PET-MAD-S 1.6 (machine-learned potential) predicts that GaAl4N2As3 in R3m, No. 160 (-0.75% biaxial strain in the (0001) plane) has a cell volume per atom of 17.2 A^3/atom. GGA-PBEsol gives La2Rh3Ni in R-3m, No. 166 a cell volume per atom of 17.5 A^3/atom. r²SCAN gives Zr2NbRuN4 in Pmm2, No. 25 a cell volume per atom of 11.6 A^3/atom. r²SCAN predicts that MgZnO2 in I-42d has a cell volume per atom of 11.8 A^3/atom. HSE predicts that Ta2Nb7 in C2/m, No. 12 (-1% biaxial strain in the (100) plane) has a cell volume per atom of 17.8 A^3/atom. GGA-PBEsol gives Ba2AuN in R-3m a cell volume per atom of 26.9 A^3/atom. rev-vdW-DF2 gives VMoSSe3 in P3m1, No. 156 a cell volume per atom of 19.6 A^3/atom. SevenNet-l3i5 (machine-learned potential) predicts that Hf3In3Al2 in P-62m, No. 189 (remark: doubtful: it relaxed to a cell whose proportions differ from the given one's by over 8%) has a cell volume per atom of 20.7 A^3/atom. GFN1-xTB (tight binding) gives AlB4N5 in I-4 (at 4 GPa) a cell volume per atom of 6.8 A^3/atom. GFN1-xTB (tight binding) predicts that ordered Si0.5Ge0.5 in P-4m2, No. 115 (+1% uniaxial strain along [100]) has a cell volume per atom of 23.2 A^3/atom. SevenNet-0 (machine-learned potential) predicts that ordered MgS0.8Te0.2 in I-4m2, No. 119 (+0.75% biaxial strain in the (001) plane) has a cell volume per atom of 25.2 A^3/atom. MS-PBEl predicts that Mo2CrMn3 in R-3m, No. 166 (-0.5% biaxial strain in the (0001) plane) has a cell volume per atom of 12.2 A^3/atom. HSE gives AgCu2PTe4 in I-42m, No. 121 a cell volume per atom of 27.3 A^3/atom. HSE predicts that La4CuIn3 in Pmm2, No. 25 (-1% uniaxial strain along [010]) has a cell volume per atom of 31.2 A^3/atom. r²SCAN predicts that Sc4TiVNi6 in C2/m, No. 12 has a cell volume per atom of 14.8 A^3/atom. LDA predicts that LuY2Cu in P4/mmm, No. 123 has a cell volume per atom of 23.6 A^3/atom. GGA-PBEsol predicts that Ba2TeCl2 in P-3m1, No. 164 has a cell volume per atom of 35.6 A^3/atom. HSE predicts that Cs2TlInTe2 in Pm has a cell volume per atom of 46.7 A^3/atom. LDA predicts that Mn2N in P63/mmc (at 2 GPa) has a cell volume per atom of 8.2 A^3/atom. r²SCAN+rVV10 predicts that YFe2SiP in I4mm, No. 107 has a cell volume per atom of 14.0 A^3/atom. GGA-PBEsol predicts that TiIrRhSn in I-4m2, No. 119 has a cell volume per atom of 15.4 A^3/atom. optB88-vdW gives ordered Ba0.5Sr0.5Ge2As2 in P2/m, No. 10 a cell volume per atom of 26.5 A^3/atom. PET-OMAD-S+D3(BJ) (machine-learned potential) gives ScAgTe2 in R3m, No. 160 a cell volume per atom of 26.8 A^3/atom. r²SCAN+SOC predicts that Sc4InGeC2 in P-6m2, No. 187 has a cell volume per atom of 17.6 A^3/atom.